DFT results

reaction Ru(chd)(CO)3* → Ru(cyclo[CH2CHCHCHCHCH])(CO)3* + H* on Ru(10-11), chd: 1,3-cyclohexadiene
functional: harmonic transition-state theory on rev-vdW-DF2
remark: this method missed its lab check on barriers; an adsorbate's ring lies on the surface, and has nearly left its metal
base-10 logarithm of the per-site reverse rate constant in s⁻¹ at 300 °C and unit coverages: 3.1

surface reaction MoP(PF₃)₄(ads) → Mo(PF₃)₄(ads) + P(ads) on the Mo/N-terminated (001) plane of β-Mo₂N
functional: harmonic transition-state theory on optB88-vdW//rev-vdW-DF2
remark: the same calculation in rev-vdW-DF2 missed its lab check on barriers; only an estimate, as no saddle converged
base-10 logarithm of the per-site reverse rate constant in s⁻¹ at 300 °C and unit coverages: 3.1

SiH₂Cl–Cl bond-breaking step SiH₂Cl₂* → SiH₂Cl* + Cl* on Si-terminated NbSi₂(101̄2) with 7.8 CH₃O nm⁻² preadsorbed, 1.53 nm² cell
functional: harmonic transition-state theory on RPBE//rev-vdW-DF2
remark: the surface itself rearranges; the layer rearranges into a higher form than its reference, and a lower one may exist; only an estimate, as no saddle converged; further bonds break past the saddle
base-10 logarithm of the per-site reverse rate constant in s⁻¹ at 300 °C and unit coverages: 3.7
log10(sr) at 300 °C, with sr the reactive sticking coefficient without blocking by the layer: -30.6

Si₂H₆ decomposition (Si₂H₆* → 2 SiH₃*) on Ni/Si-terminated NiSi(111) predosed with 1.7 CH₂CHCH₂ per nm², 1.16 nm² cell
functional: harmonic transition-state theory on optB88-vdW//rev-vdW-DF2
remark: the same calculation in rev-vdW-DF2 missed its lab check on clean surfaces' barriers; the saddle has no imaginary mode on a rigid slab; the surface itself rearranges; an earlier saddle may be higher
base-10 logarithm of the per-site reverse rate constant in s⁻¹ at 300 °C and unit coverages: -2.8
log10(sr) at 300 °C, with sr the reactive sticking coefficient without blocking by the layer: -1.9